First-principles data

With ωB97M-V//ωB97X-D3(BJ), we obtain for cleavage of the MoF₅–OH bond in gas-phase MoF₅(OH) (remark: not checked against measurements) an energy required to break the bond at T = 0 K of 2.65 eV.
With CCSD(T)//ωB97X-D3(BJ), we obtain for the gas-phase dissociation IrI2 → IrI + I (remark: not checked against measurements; includes a large, rough spin-orbit shift) an energy required to break the bond at T = 0 K of 2.77 eV.
With ωB97M-V//ωB97X-D3(BJ), we obtain for the dissociation of gaseous (ZnBr₂)2 into its monomers (remark: not checked against measurements) an energy required to break the bond at T = 0 K of 0.86 eV.
With ωB97M-V//ωB97X-D3(BJ), we obtain for the gas-phase dissociation In(allyl)Me → In(allyl) + CH3 (remark: not checked against measurements; a structure keeps a stray imaginary mode) an energy required to break the bond at T = 0 K of 0.86 eV.
With r2SCAN-D4//ωB97X-D3(BJ), we obtain for the unimolecular decomposition of AlOCl(g) to AlO(g) and Cl(g) (remark: not checked against measurements) an energy required to break the bond at T = 0 K of 4.33 eV.
Calculations on the gas-phase dissociation SiI(OMe) → SiI + OCH3 with r2SCAN-D4//ωB97X-D3(BJ) (remark: not checked against measurements) yield an energy required to break the bond at T = 0 K of 4.40 eV.
With B2GP-PLYP-D3(BJ)//ωB97X-D3(BJ), we obtain for the unimolecular decomposition of NiFCl(g) to NiCl(g) and F(g) (remark: not checked against measurements; spin-contaminated; an electronic state is unsure) an energy required to break the bond at T = 0 K of 5.23 eV.
With ωB97M-V//ωB97X-D3(BJ), we obtain for the gas-phase atomization of LuO to Lu + O (remark: not checked against measurements; includes a large, rough spin-orbit shift; an atom's spin-orbit lowering may be too small) an energy required to break the bond at T = 0 K of 6.50 eV.
Calculations on the unimolecular decomposition of TeH(NCO)(g) to Te(NCO)(g) and H(g) with PBE0-D3(BJ)//ωB97X-D3(BJ) (remark: not checked against measurements) yield an energy required to break the bond at T = 0 K of 2.50 eV.
With PBE0-D3(BJ)//ωB97X-D3(BJ), we obtain for the gas-phase dissociation SiCl(OMe) → SiCl + OCH3 (remark: not checked against measurements) an energy required to break the bond at T = 0 K of 4.56 eV.
With B2GP-PLYP-D3(BJ)//ωB97X-D3(BJ), we obtain for the gas-phase dissociation SiCl3(dmp) → SiCl2(dmp) + Cl (dmp: 3-dimethylaminopropyl) (remark: not checked against measurements) an energy required to break the bond at T = 0 K of 4.44 eV.
Calculations on the gas-phase dissociation SeCl(OEt) → Se(OEt) + Cl with B2GP-PLYP-D3(BJ)//ωB97X-D3(BJ) (remark: not checked against measurements) yield an energy required to break the bond at T = 0 K of 2.58 eV.
With PBE0-D3(BJ)//ωB97X-D3(BJ), we obtain for the gas-phase dissociation LaMe → La + CH3 (remark: not checked against measurements; an atom's spin-orbit lowering may be too small) an energy required to break the bond at T = 0 K of 2.62 eV.
With r2SCAN-D4//ωB97X-D3(BJ), we obtain for the gas-phase atomization of ScI to Sc + I (remark: not checked against measurements; includes a large, rough spin-orbit shift; a ground state's spin is unsure) an energy required to break the bond at T = 0 K of 3.55 eV.
With ωB97M-V//ωB97X-D3(BJ), we obtain for the gas-phase dissociation HfCl4(OMe2) → HfCl4 + Me2O (remark: not checked against measurements) an energy required to break the bond at T = 0 K of 0.78 eV.
With PBE0-D3(BJ)//ωB97X-D3(BJ), we obtain for the unimolecular decomposition of ZrF(OH)₂(g) to Zr(OH)₂(g) and F(g) (remark: not checked against measurements; a ground state's spin is unsure) an energy required to break the bond at T = 0 K of 6.81 eV.
Calculations on the gas-phase dissociation PCl2(OSiMe3) → PCl(OSiMe3) + Cl with PBE0-D3(BJ)//ωB97X-D3(BJ) (remark: not checked against measurements) yield an energy required to break the bond at T = 0 K of 3.49 eV.
With r2SCAN-D4//ωB97X-D3(BJ), we obtain for the unimolecular decomposition of Si₃Cl₈(g) to SiCl₃SiCl₂SiCl₂(g) and Cl(g) (parent molecule: octachlorotrisilane) (remark: not checked against measurements) an energy required to break the bond at T = 0 K of 4.44 eV.
Calculations on cleavage of the RhF₂–NH₂ bond in gas-phase RhF₂(NH₂) with B2GP-PLYP-D3(BJ)//ωB97X-D3(BJ) (remark: not checked against measurements; a ground state's spin is unsure) yield an energy required to break the bond at T = 0 K of 1.84 eV.
Calculations on cleavage of the SeH–NH₂ bond in gas-phase SeH(NH₂) with ωB97M-V//ωB97X-D3(BJ) (remark: not checked against measurements) yield an energy required to break the bond at T = 0 K of 2.32 eV.
With r2SCAN-D4//ωB97X-D3(BJ), we obtain for the unimolecular decomposition of SbCl₂(SH)(g) to SbCl(SH)(g) and Cl(g) (remark: not checked against measurements) an energy required to break the bond at T = 0 K of 3.35 eV.
With r2SCAN-D4//ωB97X-D3(BJ), we obtain for the gas-phase dissociation SnH2Me → SnHMe + H (remark: not checked against measurements) an energy required to break the bond at T = 0 K of 2.11 eV.
Calculations on the gas-phase dissociation SnCl3I → SnCl3 + I with ωB97M-V//ωB97X-D3(BJ) (remark: not checked against measurements) yield an energy required to break the bond at T = 0 K of 2.34 eV.
Calculations on the gas-phase dissociation ICl3 → ICl2 + Cl with ωB97M-V//ωB97X-D3(BJ) (remark: not checked against measurements) yield an energy required to break the bond at T = 0 K of 1.58 eV.
With r2SCAN-D4//ωB97X-D3(BJ), we obtain for the gas-phase dissociation ZrF3(NMe2) → ZrF2(NMe2) + F (remark: not checked against measurements) an energy required to break the bond at T = 0 K of 6.61 eV.
Calculations on the gas-phase dissociation SnCl2(thf) → SnCl(thf) + Cl (thf: tetrahydrofuran) with PBE0-D3(BJ)//ωB97X-D3(BJ) (remark: not checked against measurements) yield an energy required to break the bond at T = 0 K of 4.10 eV.
With PBE0-D3(BJ)//ωB97X-D3(BJ), we obtain for the unimolecular decomposition of WSF₄(g) to WSF₃(g) and F(g) (remark: not checked against measurements) an energy required to break the bond at T = 0 K of 5.30 eV.
With CCSD(T)//ωB97X-D3(BJ), we obtain for the gas-phase dissociation GeCl2(NH2)2 → GeCl2(NH2) + NH2 (remark: not checked against measurements) an energy required to break the bond at T = 0 K of 3.72 eV.
Calculations on the unimolecular decomposition of TaOBr₂(g) to TaBr₂(g) and O(g) with PBE0-D3(BJ)//ωB97X-D3(BJ) (remark: not checked against measurements; a ground state's spin is unsure) yield an energy required to break the bond at T = 0 K of 7.92 eV.
With ωB97M-V//ωB97X-D3(BJ), we obtain for the unimolecular decomposition of SiClI₃(g) to SiClI₂(g) and I(g) (remark: not checked against measurements) an energy required to break the bond at T = 0 K of 2.87 eV.
Calculations on the gas-phase dissociation BHMeCl → BHCl + CH3 with CCSD(T)//ωB97X-D3(BJ) (remark: not checked against measurements) yield an energy required to break the bond at T = 0 K of 4.47 eV.
With B2GP-PLYP-D3(BJ)//ωB97X-D3(BJ), we obtain for the gas-phase dissociation GeH(SiH3) → GeH + SiH3 (remark: not checked against measurements) an energy required to break the bond at T = 0 K of 2.42 eV.